Calculated properties

Sn4SiGe3 (R3m)
functional: DFT (LDA)
mean atomic volume: 26.9 Å³ per atom

Ag2HgSnS3Se (Cm), [010] axis strained uniaxially by -1%
functional: DFT-HSE06
mean atomic volume: 25.6 Å³ per atom

V2Fe (P-3m1), at 7.5 GPa
functional: DFT (LDA)
mean atomic volume: 11.1 Å³ per atom

K3BiSe4 (Cmmm)
functional: DFT-r2SCAN
mean atomic volume: 31.9 Å³ per atom

Li2MgSiSe3S (P1)
functional: PET-OMAD-S (machine-learned potential)
mean atomic volume: 22.5 Å³ per atom

Ti5S2Se6Te2 (P3m1)
functional: DFT (LDA)
mean atomic volume: 20.7 Å³ per atom

CdCoCu4O6 (Pmm2)
functional: DFT-r2SCAN
remark: not the ground state; doubtful
mean atomic volume: 10.9 Å³ per atom

VW3CN3 (P-6m2)
functional: PET-OMAD-S (machine-learned potential)
mean atomic volume: 9.7 Å³ per atom